Simulation summary

Compound & Case & Functional & Remark & Free energy of the seventh intermediate, an adduct, with respect to the isolated reactants at 25 °C [kJ mol⁻¹] & Gibbs energy of the eighth transition state relative to the separated reactants (H transfer, 25 °C) [kJ/mol] & Gibbs energy of the eighth intermediate relative to the separated reactants (adduct, 25 °C) [kJ/mol] & Gibbs energy of the ninth transition state relative to the separated reactants (Si-N breaks, 25 °C) [kJ/mol] & ΔG of the product complex vs. separated reactants (25 °C) [kJ mol⁻¹] \\
\hline
the aqueous cleavage of the Si-N bond of Si(NH2)3-NHSi(CH3)3 (a cluster model of SiCN) by H3PO4 & 3 further explicit waters, etchant at 1 mol/L, associative path & LC-ωPBE-D3(BJ)/SMD//B3LYP-D4 & this method missed its lab check & -117.6 & -81.0 & -89.3 & -61.8 & -126.3 \\